First-principles data

DFT (PBEsol) run on SrAgVO4 (space group P2_1/m), Mo(V), site fraction 1/4 (remark: doubtful: the moment doesn't fit the electron count, so bands are partly filled on this k-mesh) finished: calculated widest gap in the density of states around EF = 1.824 eV, calculated energy gap between occupied and unoccupied states = 0.000 eV
DFT (PBEsol) run on Ti2MoC3 (space group Pnma), (001) surface, 13.7 Å film finished: surface energy = 3.5 J/m²
r2SCAN meta-GGA run on Mg3Sc3Pd2Au (space group P-62m), (10-10) surface plane, 18.7 Å thick finished: average nearest-neighbor distance ⟨dNN⟩ = 2.731 Å, film thickness (nucleus to nucleus) = 17.02 Å, minimum interatomic distance = 2.628 Å
HSE06 hybrid DFT run on H2CuSeO5 (space group P-1), S(O) (site 5 of 5), site fraction 1/20 (remark: doubtful) finished: calculated widest gap in the density of states around EF = 3.089 eV